Calculated properties

r2SCAN ΔSCF on r2SCAN+rVV10 geometries predicts that an N atom (in C4H12N2Ti; bonded to 2 C and Ti; accepting an H bond from O; one of 2 alike) of the adsorbed product of the step O-H* + O-Ti(NMe2)3* → (O)2Ti(NMe2)2* + HNMe2 (earlier: Ti(NMe2)4 binds at O-H and loses NMe2 as HNMe2) on La$_{2}$O$_{3}$(0001) (hexagonal, hydroxylated, 10.0 OH/nm²) (coverage 0.83 per nm²) (remark: not checked against measurements; one of several forms of this termination; the surface is metastable, as it has a lower form; the product may have lower forms; a little less sure, as it converged slowly) has a core-level N 1s binding-energy shift (relative to N bonded to 2 C and Ti in gaseous Ti(NMe2)4) of -1.27 eV and a final-state (screening) part of the N 1s shift (relative to N bonded to 2 C and Ti in gaseous Ti(NMe2)4) of -0.68 eV.
rev-vdW-DF2//r2SCAN+rVV10 gives the reaction O-H* + InMe2(dmp) → O-InMe2* + NMe2Pr (first ligand exchange; dmp = 3-dimethylaminopropyl) on hydroxylated bixbyite In2O3(111), with 3.4 bridging OH per nm² (1.78 nm² cell) (remark: r2SCAN+rVV10 missed its lab check on barriers; a higher saddle may lie on the way; the path ends above the lowest product, and the step's own rise may be far lower) an overall barrier (largest rise from any state to a later one, desorption included) of 0.82 eV.
r²SCAN gives tantalum-vacancy-assisted migration of tantalum-site rhenium in θ-tantalum nitride [P-6m2] (path: the lowest for long-range travel within one plane) (remark: a rival form or path lies close; not checked against measurements) a migration volume (positive if pressure raises the barrier) of 5.9 Å³, a slope of the migration barrier with tensile biaxial strain in the (001) plane of -246 meV/%, a slope of the migration barrier with tensile strain under uniaxial stress along [100] (minimum over orientations) of -153 meV/% and a slope of the migration barrier with tensile strain under uniaxial stress along [100] (maximum over orientations) of -11 meV/%.
r²SCAN gives the W$_\text{Hf}$–Y$_\text{Hf}$ complex in ordered Hf$_{0.5}$Zr$_{0.5}$O$_{2}$ [Pc] (an ordered alloy, in its lowest form at each charge) (remark: not checked against measurements) a relaxation volume (charge +1, Fermi level at the valence band top) of 2.7 Å³, a relaxation volume (charge +1, Fermi level at the conduction band bottom) of 4.8 Å³, a slope of the formation energy with tensile biaxial strain in the (001) plane (charge +1, Fermi level at the valence band top) of -62 meV/% and a slope of the formation energy with tensile strain under uniaxial stress along [100] (charge +1, Fermi level at the valence band top) of -46 meV/%.
binary-encounter-Bethe (BEB) theory on G0W0 levels//ωB97X-D3(BJ) predicts that gaseous GaH3(CO) (name: carbonyltrihydridogallium) (remark: not checked against measurements) has an electron-impact ionization rate coefficient (Maxwellian electrons, kT = 2 eV) of 1.6e-16 m³/s, an electron-impact ionization rate coefficient (Maxwellian electrons, kT = 3 eV) of 1.4e-15 m³/s, an electron-impact ionization rate coefficient (Maxwellian electrons, kT = 5 eV) of 9.2e-15 m³/s and an electron-impact ionization rate coefficient (Maxwellian electrons, kT = 10 eV) of 4.9e-14 m³/s.
r2SCAN ΔSCF gives an O atom (neighbours Ga at 1.81 Å (which has 4 O), Zn at 1.95 Å (5 O), Zn at 2.06 Å (4 O); 2.44 Å from the defect) at an O vacancy with one H 2.9 Å away (charge -1; as H on metal; the missing O was bonded to 3 Ga; the metals nearest to the vacant site are Ga at 1.6 Å, Ga at 1.6 Å, Ga at 2.1 Å, Ga at 3.4 Å and Ga at 3.4 Å) in amorphous Ga-Zn oxide (Ga:Zn = 5:1) (remark: not checked against measurements; a learned potential made the glass; metals trap two of the electrons; without the cell's charged background, about 0.2 eV higher per unit of positive charge) a core-level O 1s binding-energy shift (relative to its element's mean in the defect-free film) of -0.41 eV.
r²SCAN gives boron substituting for carbon with added hydrogen close to the interface of SiO$_{2}$ with the (0001) and (000-1) faces of 4H-SiC (6.4 Å into the 4H-SiC from interface 1, the Si face, (0001), of 4H-SiC against SiO2) (remark: one site in one model; a metastable level in HSE06; the passivant doesn't stay bonded at the defect; the same calculation in HSE06 missed its lab check) a transition level above valence band of 4H-SiC (-1/-2) of 1.72 eV.
r²SCAN gives an O atom (bonded to 2 Ga and 1 Zn; 2.37 Å from the defect) at interstitial H (charge -1; as a hydroxyl; nearest metals Ga at 2.4 Å, Ga at 2.6 Å, Zn at 2.7 Å, Ga at 2.8 Å and In at 3.0 Å) in non-crystalline In–Ga–Zn oxide with [In]:[Ga]:[Zn] = 1:4:1 (remark: such values missed their lab check; a learned potential made the glass; it may ionize in a larger cell; metals trap two of the electrons, and in HSE06 such forms are almost never as stable as charge +1) a quadrupole coupling C_Q of ¹⁷O of 4.57 MHz and a field-gradient asymmetry η of 0.61.
DD-PBE0 on r2SCAN geometries predicts that an Ir atom inserted into amorphous Zr$_{2}$Al$_{2}$O$_{7}$ (Fermi level at mid-gap) (remark: not checked against measurements; a learned potential made the glass) has a most stable charge state of 1 e.
ωB97M-V/C-PCM//B3LYP-D4 predicts that the aqueous cleavage of the Si-Si bond of Si(OH)3-Si(OH)3 (a cluster model of silicon) by HF2⁻ (3 further explicit waters, etchant at 1 mol/L, associative path) (remark: this method missed its lab check) has a Gibbs energy barrier at 25 °C (largest rise from the reactants or any minimum reached first) of 63.2 kJ/mol and a log10 of the Eyring rate per bond in s⁻¹ (25 °C, 1 mol/L of etchant) of 1.7.
r2SCAN+rVV10 gives layered hexagonal (held flat) AlN with Zn on 16.7% of the cation sites and Si on 16.7% of the cation sites (clamped to the wurtzite phase's (0001) plane at -1% biaxial strain, one quasi-random Al32Zn8Si8N48 cell) a mean Bader charge of Al of 2.52 e, a mean Bader charge of Zn of 1.12 e, a mean Bader charge of Si of 3.15 e and a mean Bader charge of N of -2.39 e.
r²SCAN predicts that missing O atom with H added, near the boundary of amorphous SiO$_{2}$ on amorphous InGaZnO$_{4}$ (5.6 Å into the amorphous SiO2 from interface 2) (remark: one site in one model; the passivant doesn't stay bonded at the defect; this method missed its lab check) has a O-H bond length (charge state +3) of 0.999 Å, a harmonic O-H stretch wavenumber (charge state +3) of 3137 cm-1, an anharmonic O-H stretch wavenumber (charge state +3) of 2794 cm-1, a harmonic O-D stretch wavenumber (charge state +3) of 2284 cm-1 and an anharmonic O-D stretch wavenumber (charge state +3) of 2106 cm-1.
r2SCAN-D4/SMD//B3LYP-D4 gives cleavage of the Si-Si linkage in the Si cluster model SiH$_{3}$-SiH$_{3}$ by aqueous F⁻ (1 further explicit water, etchant at 1 mol/L, associative path) (remark: this method missed its lab check; rough, as its top isn't a saddle; with so few waters the barrier may be far off) a Gibbs energy barrier at 25 °C (largest rise from the reactants or any minimum reached first) of 52.3 kJ/mol and a log10 of the Eyring rate per bond in s⁻¹ (25 °C, 1 mol/L of etchant) of 3.6.
GGA-PBEsol predicts that S at the Σ7 (0001) twist grain boundary in hcp Ru (one solute atom per 1.33 nm²) (remark: only its sign in r2SCAN was checked against measurements) has a Rice-Wang change in the work of separation per solute atom (negative if embrittling) (solute left where the cleavage finds it) of -1.30 eV.
HSE predicts that the Li$_\text{Zn}$–V$_\text{O}$ complex in wurtzite zinc oxide (charge 0, spin 1/2, about Cs symmetry, nucleus: O with 4 Zn at 1.94 to 1.99 Å, 1.94 Å from the atom with the most spin, mean of 2 alike, the lower in isotropic coupling's size of 2 such) (remark: this charge is never the stable one) has an isotropic ¹⁷O hyperfine coupling a of -16.6 MHz, an axial ¹⁷O hyperfine coupling b (A∥ = a + 2b) of -3.36 MHz, a quadrupole coupling eQVzz/h of ¹⁷O of -0.89 MHz, a field-gradient asymmetry η of 0.20, a net spin on the atom (in its Voronoi cell) of 0.022 electrons and a net s spin on the atom (in its PAW sphere) of 0.002 electrons.
HSE gives Ga on As's site near the interface of Al2O3 on In0.5Ga0.5As(110) (5.1 Å into the In0.5Ga0.5As from interface 1, the upper (110) face of In0.5Ga0.5As against Al2O3, at a site bonded to 2 Ga + 2 In) (remark: one site in one model; this method missed its lab check) an isotropic Ga-69 hyperfine coupling of the atom with the most spin (charge state -1) of -7.3 MHz.